- Cu (space group Fm-3m), Si-Cl complex formed by replacing two Cu atoms with one Si and one Cl, 108-site supercell, 3.09 Å apart, on lattice sites 2.53 Å apart, sharing no host neighbours: r2SCAN (remark: this method missed its lab check on indium's pairs in Cu and Ag) binding energy (positive for attraction) -0.054 eV
- gas-phase dissociation CF3OCF=CF2 → CF3O + C2F3, parent molecule: perfluoro(methyl vinyl ether): CCSD(T)//ωB97X-D3(BJ) (remark: not checked against measurements) bond dissociation energy at 0 K 4.80 eV
- the reaction SiFCH3* → CH3* + SiF* on Ni-terminated δ-Ni2Si(100) (axes b < a < c): harmonic transition-state theory on optB88-vdW//rev-vdW-DF2 (remark: the same calculation in rev-vdW-DF2 missed its lab check on barriers) decadic logarithm of the forward rate coefficient in s⁻¹ at 200 °C 6.8, decadic logarithm of the forward rate coefficient in s⁻¹ at 300 °C 7.9, decadic logarithm of the forward rate coefficient in s⁻¹ at 400 °C 8.7, log10 of the backward rate constant in site⁻¹ s⁻¹ at 300 °C and unit coverages 9.6
- one Hf atom on free-standing monolayer 1H-MoS2 with a 21.8° tilt boundary of pentagons and heptagons, with S-S bonds: r2SCAN+rVV10 (remark: not checked against measurements; the atom falls into the opening, which then holds it; a hop in from further out wasn't calculated; leaving the opening costs more) activation energy for penetration of the sheet from the site where it lands 0.00 eV